{"compound": "NaSc2AuO4", "space_group": "C2/m, No. 12", "method": "GGA-PBE", "shortest distance from Sc to its first shell of neighbours [Å]": 2.087, "longest distance from Sc to its first shell of neighbours [Å]": 2.203}
{"compound": "ScInSi2O7", "space_group": "C2, No. 5", "method": "GGA-PBEsol", "shortest distance from Sc to its first shell of neighbours [Å]": 2.081, "longest distance from Sc to its first shell of neighbours [Å]": 2.167}
{"compound": "Sc2AlGaSiO8", "space_group": "Cm", "method": "GGA-PBEsol", "shortest distance from Sc to its first shell of neighbours [Å]": 1.941, "longest distance from Sc to its first shell of neighbours [Å]": 2.070}
{"compound": "YSc3Al2N6", "space_group": "Cm, No. 8", "method": "GGA-PBE", "shortest distance from Sc to its first shell of neighbours [Å]": 2.044, "longest distance from Sc to its first shell of neighbours [Å]": 2.378}
{"compound": "heptascandium decachloride (Sc7Cl10)", "space_group": "C2/m, No. 12", "method": "GGA-PBEsol", "shortest distance from Sc to its first shell of neighbours [Å]": 2.420, "longest distance from Sc to its first shell of neighbours [Å]": 2.660}
{"compound": "ordered Sc0.5Al0.5N", "space_group": "C2/m, No. 12", "method": "GGA-PBEsol", "shortest distance from Sc to its first shell of neighbours [Å]": 2.131, "longest distance from Sc to its first shell of neighbours [Å]": 2.250}
{"compound": "ordered ScGa0.5Al0.5O3", "space_group": "Cm, No. 8", "method": "r²SCAN", "shortest distance from Sc to its first shell of neighbours [Å]": 1.961, "longest distance from Sc to its first shell of neighbours [Å]": 2.247}
{"compound": "ordered Sc0.125Al0.875N", "space_group": "Cm, No. 8", "method": "GGA-PBEsol", "shortest distance from Sc to its first shell of neighbours [Å]": 2.036, "longest distance from Sc to its first shell of neighbours [Å]": 2.066}